Relaxed structures from a DFT study of Cu on In's site at the P core of the perfect 60° dislocation in InP (F-43m)

They can include metastable forms and reference structures, such as a clean host or a free molecule. Learned potentials proposed many of the starting structures, and made any amorphous part.

The defect in the dipole's cell (CuIn287P288, net moment 0.1 μB), relaxed in r2SCAN:
576
Lattice="19.6787 -20.5315 -0.9592 23.5939 20.5315 0.4259 0 0 16.707" pbc="T T T"
P 23.906 -3.902 -0.081
In 19.057 -2.986 -0.084
In 26.318 -3.031 -0.068
P 16.707 -3.881 0.032
P 21.68 -7.489 0.071
P 29.083 -7.197 0.125
In 24.033 -6.497 0.056
P 31.57 -3.574 0.088
P 21.515 -17.524 0.221
In 23.97 -16.636 0.208
P 24.135 -14.079 0.233
In 26.576 -13.25 0.226
P 26.632 -10.67 0.174
Cu 21.786 -9.813 0.193
In 29.06 -9.812 0.207
In 16.919 -6.424 0.207
In 31.507 -6.233 0.186
P 11.419 -0.634 0.227
In 16.827 -16.646 0.282
In 19.394 -13.124 0.295
P 19.596 -10.57 0.314
P 16.999 -14.089 0.354
In 14.641 -9.85 0.407
P 14.556 -7.319 0.412
In 12.063 -3.086 0.449
In 34.198 -2.893 0.41
P 12.256 -10.711 0.545
In 9.83 -6.618 0.648
P 42.136 -0.46 0.592
In 37.475 0.447 0.623
P 35.002 -0.415 0.7
P 7.412 -7.331 0.773
P 9.802 -4.129 0.808
P 38.019 2.968 0.779
In 5.355 -2.927 0.938
In 33.453 4.066 0.948
In 35.868 7.304 0.899
P 33.448 6.572 1.011
P 6.035 -0.441 1.144
In 1.314 0.479 1.112
P 31.094 3.182 1.076
In 31.022 10.684 1.115
In 8.565 0.393 1.17
P 9.21 2.902 1.194
P 11.771 6.254 1.25
In 28.662 7.349 1.181
P 28.623 9.875 1.213
In 11.791 3.61 1.275
P 26.313 6.416 1.306
In 14.185 7.207 1.315
P 14.205 9.823 1.251
P 21.487 9.809 1.342
In 16.641 10.669 1.322
In 23.884 10.691 1.311
P 16.724 13.255 1.326
In 26.344 14.154 1.304
P 16.855 2.949 1.437
In 26.447 3.868 1.359
P 19.115 6.384 1.378
In 21.519 7.246 1.369
P 23.951 13.249 1.35
In 19.169 14.093 1.369
P 19.399 16.657 1.439
P 26.543 16.704 1.401
In 21.857 17.552 1.444
P 14.917 -0.555 1.462
P 24.106 2.946 1.466
In 19.263 3.817 1.468
In 17.265 0.398 1.621
P 22.156 -0.483 1.712
P 29.317 -0.428 1.71
In 24.52 0.408 1.703
P 20.28 -3.898 2.008
In 22.654 -3.018 1.978
In 31.421 0.849 2.017
P 22.864 -10.637 2.087
In 20.514 -6.48 2.111
P 27.665 -3.823 2.056
In 15.501 -3.005 2.101
In 30.105 -2.91 2.11
In 25.305 -9.86 2.219
P 25.344 -7.274 2.157
In 27.763 -6.407 2.188
In 20.354 -16.64 2.311
In 22.942 -13.172 2.313
P 30.27 -10.728 2.308
In 18.222 -9.839 2.318
P 18.109 -7.282 2.296
P 32.725 -7.167 2.298
P 17.937 -17.564 2.359
P 20.534 -14.092 2.357
In 15.817 -13.228 2.442
P 15.824 -10.692 2.483
In 13.368 -6.483 2.512
In 35.196 -6.392 2.451
P 13.219 -3.961 2.519
P 35.387 -3.812 2.506
In 11.06 -9.911 2.65
In 37.905 -2.991 2.571
P 11.018 -7.402 2.719
P 38.561 -0.483 2.704
In 41.012 0.441 2.685
In 34.046 0.68 2.829
In 6.286 -6.44 2.88
In 8.772 -3.174 2.923
In 36.955 3.923 2.878
P 6.371 -3.905 3.009
P 34.561 3.162 3.014
P 37.022 6.449 2.972
In 32.264 7.375 3.115
P 2.442 -0.422 3.196
In 4.911 0.475 3.228
In 29.919 4.046 3.177
P 32.226 9.888 3.187
P 9.516 -0.732 3.288
P 5.474 3.001 3.253
In 7.984 3.803 3.278
P 8.101 6.383 3.279
P 29.872 6.555 3.256
In 10.562 7.185 3.326
In 12.995 10.739 3.324
In 27.448 10.725 3.315
In 13.559 0.264 3.427
P 13.135 2.842 3.386
P 15.451 6.366 3.419
In 25.115 7.276 3.398
P 17.861 9.807 3.416
P 25.07 9.827 3.392
In 20.281 10.664 3.432
P 27.481 13.264 3.38
In 22.779 14.115 3.446
P 27.648 3.006 3.453
In 15.553 3.779 3.494
In 22.895 3.831 3.543
P 22.736 6.388 3.459
In 17.873 7.23 3.458
P 20.363 13.231 3.454
P 23.008 16.672 3.525
In 25.428 17.596 3.5
P 20.515 2.955 3.574
P 18.542 -0.478 3.746
P 25.757 -0.48 3.827
In 20.914 0.409 3.765
In 28.074 0.491 3.76
P 23.925 -3.864 4.097
In 19.059 -3.006 4.076
In 26.334 -3.005 4.108
In 24.103 -6.433 4.235
P 16.706 -3.884 4.209
P 26.602 -10.67 4.326
In 21.794 -9.857 4.273
P 21.703 -7.283 4.258
P 29.074 -7.198 4.296
P 31.567 -3.576 4.262
P 21.511 -17.526 4.394
In 23.967 -16.642 4.38
P 24.13 -14.08 4.397
In 26.574 -13.252 4.4
In 19.351 -13.232 4.444
P 19.377 -10.681 4.44
In 29.043 -9.812 4.37
In 16.915 -6.425 4.377
In 31.502 -6.235 4.359
P 11.417 -0.632 4.405
In 16.809 -16.674 4.456
P 16.953 -14.123 4.524
In 14.64 -9.848 4.581
P 14.554 -7.318 4.59
In 12.061 -3.085 4.629
In 34.195 -2.896 4.586
P 12.256 -10.71 4.722
In 9.83 -6.617 4.826
P 42.135 -0.461 4.767
In 37.468 0.438 4.8
P 34.995 -0.418 4.876
P 7.413 -7.329 4.951
P 9.801 -4.129 4.985
P 38.003 2.957 4.955
In 5.354 -2.927 5.116
In 33.454 4.066 5.125
In 35.868 7.305 5.075
P 33.448 6.573 5.187
P 6.032 -0.441 5.323
In 8.563 0.39 5.346
In 1.313 0.476 5.288
P 31.095 3.186 5.253
In 31.023 10.685 5.293
P 9.209 2.9 5.371
P 11.771 6.254 5.427
In 28.664 7.353 5.358
P 14.205 9.822 5.427
P 28.624 9.878 5.391
In 11.791 3.609 5.453
In 26.449 3.874 5.536
P 26.315 6.421 5.483
In 14.185 7.206 5.491
In 21.52 7.246 5.545
P 21.488 9.809 5.519
In 16.641 10.669 5.499
In 23.885 10.691 5.487
P 23.951 13.25 5.527
P 16.723 13.254 5.502
In 19.169 14.093 5.545
In 26.345 14.154 5.481
P 14.917 -0.556 5.638
P 16.857 2.946 5.612
P 24.109 2.954 5.644
In 19.263 3.817 5.644
P 19.116 6.384 5.555
P 19.399 16.656 5.615
P 26.542 16.705 5.579
In 21.857 17.551 5.62
In 17.266 0.392 5.793
P 22.16 -0.472 5.889
P 29.321 -0.423 5.886
In 24.524 0.418 5.881
P 20.28 -3.866 6.195
P 27.673 -3.81 6.234
In 22.661 -3.003 6.159
In 31.422 0.856 6.198
P 25.366 -7.251 6.346
In 20.497 -6.423 6.345
In 15.501 -3.006 6.278
In 30.113 -2.902 6.288
P 22.975 -10.661 6.431
In 25.399 -9.829 6.425
In 27.785 -6.391 6.37
P 17.935 -17.568 6.536
In 20.355 -16.65 6.49
P 20.523 -14.096 6.532
In 22.942 -13.223 6.49
P 30.261 -10.725 6.475
In 18.204 -9.827 6.535
P 18.111 -7.279 6.47
P 32.723 -7.166 6.472
In 15.814 -13.233 6.623
In 35.195 -6.393 6.627
P 15.816 -10.695 6.664
In 13.368 -6.482 6.691
P 13.219 -3.96 6.697
P 35.387 -3.813 6.682
In 37.905 -2.993 6.748
In 11.062 -9.91 6.828
P 11.019 -7.402 6.897
P 38.561 -0.486 6.881
In 41.013 0.437 6.862
In 34.046 0.681 7.008
In 6.287 -6.438 7.058
In 8.773 -3.172 7.101
In 36.953 3.922 7.057
P 6.371 -3.903 7.188
P 34.56 3.162 7.192
P 37.018 6.448 7.151
In 32.267 7.375 7.292
P 2.44 -0.421 7.375
In 4.908 0.476 7.406
P 5.47 3.003 7.43
In 29.921 4.049 7.354
P 29.874 6.558 7.433
P 32.228 9.888 7.365
P 9.519 -0.731 7.465
In 7.982 3.802 7.454
P 8.099 6.384 7.454
In 10.562 7.187 7.501
In 12.99 10.74 7.496
In 27.45 10.728 7.493
In 13.555 0.26 7.603
P 13.135 2.84 7.562
P 27.65 3.01 7.63
P 15.451 6.365 7.595
P 22.738 6.393 7.637
In 17.873 7.23 7.634
In 25.116 7.279 7.576
P 17.861 9.807 7.592
P 25.072 9.831 7.57
In 20.281 10.664 7.608
P 20.363 13.231 7.631
P 27.482 13.267 7.558
In 22.778 14.115 7.623
In 15.554 3.777 7.669
In 22.897 3.836 7.72
P 23.007 16.672 7.702
In 25.428 17.596 7.678
P 20.517 2.962 7.751
P 18.541 -0.465 7.926
In 20.915 0.417 7.943
In 28.077 0.495 7.937
P 25.759 -0.475 8.004
P 23.929 -3.853 8.277
In 19.055 -2.985 8.265
In 26.34 -2.997 8.287
In 24.117 -6.418 8.426
P 16.709 -3.884 8.385
P 31.572 -3.572 8.441
P 26.634 -10.669 8.528
In 21.788 -9.82 8.547
P 21.71 -7.259 8.457
P 29.085 -7.192 8.478
In 31.511 -6.231 8.538
P 21.512 -17.526 8.575
In 16.811 -16.675 8.634
In 23.969 -16.645 8.564
P 24.132 -14.08 8.586
In 26.579 -13.254 8.579
In 19.353 -13.236 8.63
P 19.385 -10.681 8.628
In 29.068 -9.808 8.557
In 16.917 -6.423 8.559
P 11.418 -0.63 8.591
P 16.955 -14.123 8.703
In 14.641 -9.85 8.767
P 14.557 -7.319 8.767
In 12.062 -3.082 8.806
In 34.198 -2.895 8.763
P 12.257 -10.71 8.903
P 42.135 -0.462 8.946
In 9.832 -6.616 9.003
In 37.47 0.438 8.976
P 7.415 -7.33 9.128
P 34.998 -0.417 9.054
P 38.004 2.958 9.132
P 9.803 -4.128 9.162
In 5.354 -2.922 9.294
In 33.455 4.068 9.303
In 35.868 7.305 9.255
P 31.096 3.188 9.43
P 33.449 6.574 9.365
P 6.029 -0.435 9.504
In 8.561 0.391 9.52
In 1.313 0.476 9.468
P 9.206 2.902 9.549
In 28.666 7.354 9.536
In 31.029 10.685 9.471
In 11.79 3.609 9.628
P 11.769 6.255 9.603
P 14.202 9.823 9.6
P 28.628 9.879 9.569
In 26.451 3.877 9.713
P 19.116 6.386 9.732
P 26.317 6.423 9.66
In 14.184 7.207 9.666
In 21.52 7.248 9.722
P 21.487 9.811 9.696
In 16.639 10.669 9.673
In 23.885 10.693 9.664
P 16.723 13.254 9.678
P 23.951 13.251 9.704
In 19.169 14.092 9.722
In 26.344 14.157 9.658
P 14.919 -0.557 9.814
P 16.857 2.95 9.789
P 24.11 2.957 9.82
In 19.264 3.82 9.82
P 19.399 16.655 9.793
P 26.542 16.707 9.758
In 21.857 17.55 9.798
In 17.263 0.398 9.973
P 22.161 -0.467 10.066
P 29.323 -0.421 10.063
In 24.525 0.422 10.058
In 22.663 -2.996 10.342
P 20.279 -3.856 10.376
P 27.677 -3.807 10.412
In 31.424 0.858 10.374
P 25.371 -7.246 10.53
In 15.502 -3.005 10.455
In 30.116 -2.9 10.466
In 25.408 -9.824 10.616
P 18.116 -7.275 10.65
In 20.499 -6.41 10.551
In 27.791 -6.388 10.551
P 17.937 -17.565 10.714
In 20.356 -16.644 10.671
P 20.526 -14.089 10.718
In 22.945 -13.214 10.682
P 22.984 -10.651 10.664
P 30.271 -10.724 10.662
In 18.219 -9.822 10.738
P 32.727 -7.165 10.651
In 15.82 -13.232 10.807
P 15.829 -10.693 10.844
In 35.198 -6.391 10.805
In 13.372 -6.484 10.869
P 13.221 -3.963 10.871
P 35.388 -3.811 10.86
In 37.906 -2.991 10.926
In 11.072 -9.91 11.012
In 41.014 0.44 11.041
P 11.021 -7.401 11.075
P 38.562 -0.484 11.058
In 6.286 -6.439 11.233
In 34.048 0.682 11.184
In 36.956 3.924 11.235
In 8.774 -3.17 11.276
P 37.024 6.45 11.329
P 6.373 -3.904 11.362
P 34.562 3.164 11.369
In 29.922 4.05 11.532
In 32.269 7.377 11.471
P 32.235 9.889 11.545
P 9.522 -0.73 11.641
P 2.438 -0.416 11.557
In 4.906 0.483 11.589
P 5.465 3.014 11.62
In 7.981 3.803 11.633
P 8.099 6.385 11.634
P 29.876 6.559 11.611
P 13.136 2.841 11.738
In 10.563 7.187 11.679
P 25.071 9.829 11.746
In 12.998 10.741 11.676
In 27.448 10.727 11.668
P 27.482 13.265 11.733
In 13.558 0.262 11.78
P 27.651 3.01 11.807
In 15.553 3.78 11.845
P 15.451 6.368 11.772
P 22.737 6.392 11.814
In 17.873 7.231 11.81
In 25.116 7.278 11.752
P 17.86 9.809 11.768
In 20.28 10.665 11.784
P 20.362 13.232 11.808
In 22.778 14.116 11.801
P 20.516 2.962 11.928
In 22.896 3.835 11.897
P 23.007 16.674 11.881
In 25.427 17.6 11.857
P 18.54 -0.463 12.104
In 20.914 0.417 12.12
In 28.078 0.496 12.114
P 25.761 -0.474 12.18
In 19.055 -2.984 12.449
P 23.93 -3.852 12.454
In 26.339 -2.997 12.465
P 21.709 -7.257 12.648
In 24.113 -6.418 12.612
P 16.708 -3.882 12.562
P 31.572 -3.572 12.619
P 26.636 -10.667 12.715
In 29.067 -9.807 12.739
P 29.087 -7.192 12.657
In 16.921 -6.421 12.742
In 31.511 -6.231 12.716
P 21.51 -17.513 12.76
In 16.815 -16.668 12.813
In 23.963 -16.619 12.753
P 24.122 -14.05 12.79
In 19.364 -13.22 12.822
In 26.575 -13.249 12.757
P 19.408 -10.668 12.827
In 21.83 -9.82 12.821
P 11.421 -0.631 12.764
P 16.965 -14.117 12.885
P 14.561 -7.319 12.945
In 34.198 -2.894 12.94
In 14.668 -9.848 12.957
In 12.065 -3.083 12.979
P 12.276 -10.708 13.084
P 42.135 -0.457 13.125
In 9.83 -6.615 13.179
P 34.998 -0.415 13.231
In 37.471 0.441 13.154
P 7.413 -7.33 13.304
P 9.804 -4.126 13.338
P 38.009 2.96 13.31
In 35.875 7.307 13.435
In 5.355 -2.926 13.468
In 33.457 4.068 13.48
P 33.454 6.575 13.543
In 1.312 0.486 13.649
P 31.097 3.186 13.608
In 31.023 10.685 13.645
P 6.034 -0.441 13.676
In 8.565 0.393 13.697
P 9.209 2.902 13.724
In 28.664 7.351 13.712
P 28.624 9.877 13.744
In 11.792 3.609 13.804
P 11.772 6.254 13.78
P 26.314 6.418 13.837
In 14.185 7.207 13.844
P 14.206 9.824 13.78
In 23.884 10.692 13.841
In 26.344 14.155 13.834
In 26.449 3.871 13.891
P 19.115 6.386 13.908
In 21.519 7.247 13.899
P 21.486 9.81 13.872
In 16.641 10.67 13.852
P 23.951 13.25 13.881
P 16.724 13.255 13.856
In 19.17 14.094 13.9
P 26.544 16.705 13.933
P 14.918 -0.556 13.992
P 16.855 2.951 13.966
P 24.107 2.952 13.997
In 19.263 3.819 13.997
P 19.4 16.657 13.971
In 21.857 17.554 13.976
P 22.158 -0.472 14.242
P 29.322 -0.423 14.24
In 17.264 0.4 14.151
In 24.522 0.415 14.235
In 22.658 -3.005 14.52
P 20.277 -3.864 14.556
P 27.673 -3.812 14.589
In 15.503 -3.005 14.633
In 30.113 -2.903 14.644
In 31.423 0.856 14.556
P 25.37 -7.258 14.705
In 27.782 -6.394 14.728
P 30.273 -10.726 14.84
In 25.358 -9.843 14.788
P 18.12 -7.271 14.826
P 32.727 -7.165 14.829
In 20.52 -6.422 14.768
P 17.944 -17.555 14.894
In 20.36 -16.616 14.855
P 20.541 -14.06 14.91
In 22.944 -13.115 14.888
In 15.831 -13.222 14.989
P 15.868 -10.684 15.035
P 22.926 -10.555 15.012
In 18.283 -9.817 14.969
In 13.369 -6.483 15.044
In 35.197 -6.391 14.982
P 13.221 -3.962 15.047
P 35.389 -3.811 15.037
In 37.906 -2.989 15.103
In 11.061 -9.911 15.18
P 11.019 -7.402 15.249
P 38.564 -0.481 15.235
In 41.016 0.448 15.219
In 6.286 -6.44 15.41
In 34.05 0.684 15.362
In 36.961 3.927 15.413
P 6.372 -3.905 15.539
In 8.773 -3.173 15.453
P 34.566 3.165 15.546
P 37.033 6.454 15.507
In 32.263 7.372 15.645
P 2.442 -0.421 15.729
In 29.915 4.04 15.708
P 32.226 9.886 15.717
P 9.52 -0.731 15.818
In 4.91 0.477 15.759
P 5.474 3.003 15.786
In 7.985 3.805 15.808
P 8.101 6.385 15.808
P 29.871 6.551 15.787
In 27.447 10.726 15.845
P 13.135 2.842 15.916
P 15.451 6.367 15.949
In 10.563 7.187 15.855
In 25.115 7.276 15.929
P 17.861 9.808 15.946
P 25.069 9.828 15.923
In 12.998 10.74 15.854
P 27.481 13.264 15.91
In 13.562 0.265 15.958
P 27.644 2.996 15.984
In 15.553 3.78 16.024
P 22.736 6.389 15.99
In 17.873 7.231 15.988
In 20.281 10.665 15.962
P 20.363 13.231 15.985
In 22.778 14.115 15.977
In 25.428 17.597 16.031
P 20.515 2.959 16.105
In 22.895 3.832 16.073
P 23.008 16.673 16.056
P 18.539 -0.465 16.281
In 20.915 0.413 16.297
In 28.066 0.477 16.291
P 25.747 -0.499 16.356
